First-principles data

As3B2In4Sb3 in P3m1, #156, on the lattice of Ga4B2As3Sb3
functional: GGA-PBEsol
lowest Γ-point phonon frequency excluding acoustic modes (imaginary reported as negative): -32.85 1/cm

ILi in P-3m1, #164
functional: vdW-DF3-opt1
lowest Γ-point phonon frequency excluding acoustic modes (imaginary reported as negative): 46.02 1/cm